Calculated properties

Task: estimate the PBEsol result for alpha-BeO (+1.2% [1$\bar{1}$00] uniaxial strain).
Answer: ΔE vs. the undeformed cell 1.069 meV atom⁻¹ and uniaxial stress (+ tensile, − compressive) 4.638 GPa

Q: What does r2SCAN give for orthorhombic InAl$_2$Sb$_3$ (Imm2, orthorhombic)?
A: The calculated band gap E$_g$ is 1.3 eV.

Q: What does PBEsol give for CoGeN2 (P63/mmc)?
A: The lowest q = 0 optical phonon frequency ν$_{opt}$ (minus sign if imaginary) is 68.25 1/cm.

Task: estimate the MVS result for trigonal ordered Mg$_{0.5}$Zn$_{0.5}$Se (P3m1, trigonal) (P = 4.5 GPa).
Answer: calculated band gap E$_g$ 3.4 eV

Q: What does rSCAN give for α-quartz SiO2 (P3221)?
A: The calculated band gap E$_g$ is 6.6 eV.
When it is measured, the band gap is 9.0 eV (quartz, approximate).

Q: What does r2SCAN give for rhombohedral YSc$_2$Ga$_2$N$_5$ (R$\bar{3}$m, rhombohedral)?
A: The atomic volume is 11 Å³/atom.

Task: estimate the evGW@r2SCAN result for orthorhombic KBa$_2$SbO$_5$ (Immm, orthorhombic).
Answer: calculated minimum vertical band gap 4.981 eV

Q: What does HISS give for orthorhombic InAsO$_4$ (Cmmm, orthorhombic)?
A: The atomic volume is 11 Å³/atom.

Task: estimate the HSE06 result for η-Mn$_3$N$_2$ (-0.8% [001] uniaxial strain).
Answer: magnetization M 0.0 μB/atom

Q: What does r2SCAN+D3(BJ)-ATM give for tetragonal LuHfTaO$_6$ (P4$_2$nm, tetragonal)?
A: The atomic volume is 13 Å³/atom.

Q: What does WC give for trigonal Ga$_5$AlSb$_4$As$_2$ (P3m1, trigonal)?
A: The atomic volume is 27 Å³/atom.

Task: estimate the PET-OMat-S (machine-learned potential) result for CuAuMnGeSe4 (I-4).
Answer: atomic volume 24 Å³/atom

Task: estimate the HSEsol+SOC result for tetragonal Zn$_4$InHg$_3$Al$_4$ (I4mm, tetragonal) (remark: doubtful).
Answer: DOS within ~0.4 eV of E$_F$ 0.280 states/eV per atom

Q: What does LDA give for orthorhombic ordered Al$_2$S$_2$Te$_{0.5}$Se$_{0.5}$ (Imm2, orthorhombic)?
A: The E$_f$ is -1.0 eV/atom.

Q: What does optB88-vdW give for AlInGa₄P₂Sb₄ (Cm)?
A: The DOS within ~0.4 eV of E$_F$ is 0.082 states/eV per atom.

Q: What does BEEF-vdW give for Cu2AgZn (Pm) (remark: doubtful)?
A: The average Fermi velocity is 9.856 10⁵ m/s.